First-principles data

r2SCAN predicts that neutral oxygen at an interstitial site (O_i) in HfNb2B4 (Immm) (vs. pure elements, 35 atoms/cell) has an E_form of 0.01 eV. rVV10 gives neutral hydrogen at an interstitial site (H_i) in CoSe (P-3m1) (supercell of 36 atoms, under cobalt-rich conditions) an E_form of 0.53 eV. PET-OMAD-S (machine-learned potential) predicts that neutral scandium on the aluminum site (ScAl) in YSc2Al (P4/mmm) (vs. pure elements, 32 atoms/cell) has an E_form of 1.49 eV. SevenNet-0 (machine-learned potential) predicts that a neutral O vacancy (next to 1 Sc and 1 Ta) in K3ScTa2O9 (P-3m1) (30-atom cell, from the pure elements) has an E_form of -0.64 eV. PBEsol predicts that neutral hydrogen at an interstitial site (H_i) in ScCu8Sn3 (P3m1) (vs. pure elements, 36 atoms/cell) has an E_form of 0.03 eV. r2SCAN+SOC predicts that neutral copper at an interstitial site (Cu_i) in Pb2CdSnSe4 (R-3m) (vs. pure elements, 32 atoms/cell) (remark: doubtful: it includes the strain energy of another functional's geometry) has an E_form of 0.98 eV. r2SCAN+SOC predicts that a neutral H interstitial in CdHg5STe5 (Cm) (36-atom cell, from the pure elements) (remark: doubtful: it includes the strain energy of another functional's geometry) has an E_form of 0.63 eV. HSE06 predicts that neutral oxygen at an interstitial site (O_i) in ScHf6N8 (Fm-3m) (vs. pure elements, 30 atoms/cell) (remark: doubtful: it includes the strain energy of another functional's geometry) has an E_form of 1.09 eV.